Crystal  Symmetry  Theory  Remark  Pugh's ductility index (B/G)  Longitudinal wave speed c_L [km/s]  Shear-wave speed c_s [km/s]  v_m [km/s]  Debye temperature [K]  κ_min [W/(m K)]
Ba6Re2ON6  R-3, no. 148  r2SCAN  metallic, and in good metals electrons carry most of the heat  2.12  3.80  2.05  2.29  242  0.56
La2Ga2Sn  Cmcm, no. 63  r2SCAN  metallic, and in good metals electrons carry most of the heat  1.52  4.27  2.53  2.80  277  0.57
Ta4FeSi  P4/mcc, no. 124  r2SCAN  metallic, and in good metals electrons carry most of the heat  1.76  5.24  2.98  3.31  392  0.98
Nb5Si3P  P63/mcm, no. 193  r2SCAN  metallic, and in good metals electrons carry most of the heat  2.29  6.66  3.50  3.91  466  1.2
PdCrO4  Cmmm  r2SCAN  -  2.54  7.84  3.98  4.46  617  1.9
langasite Ba3Fe3NbSi2O14  -  r²SCAN+U  -  2.31  5.51  2.89  3.23  394  1.1
LaSc5In4  P4/mmm  r2SCAN  metallic, and in good metals electrons carry most of the heat  2.07  4.11  2.23  2.49  257  0.58
Co2(PO4)Cl  C2/c, no. 15  r²SCAN+U  -  2.56  6.28  3.18  3.57  450  1.3